Simulation summary

crystal, system, method, remark, result
w-ZnS with a 180° domain wall on (10-10), zigzag domain wall with the IDB* atomic structure, r2SCAN+rVV10, not checked against measurements; small changes of the gap are unreliable, "calculated energy gap (of a single domain, on the supercell's k-mesh) 2.8 eV; calculated energy gap (with the walls, on the supercell's k-mesh) 2.8 eV; VBM energy measured from the VBM of a single domain 0.00 eV; conduction band minimum relative to that of a single domain 0.03 eV"
"In-Ga-Zn oxide (amorphous, 4:2:3 metal atomic ratio)", "Zn atom (bonded to 4 O; 3.55 Å from the defect) at an O vacancy holding two H (charge 0; as two H on metals; the missing O was bonded to 2 In and 2 Ga; nearest metals Ga at 1.7 Å, Ga at 2.2 Å, In at 2.4 Å, In at 2.4 Å and Zn at 3.6 Å)", LAK on r2SCAN geometries, such values missed their lab check; a learned potential made the glass, ⁶⁷Zn quadrupolar coupling constant C_Q -24.2 MHz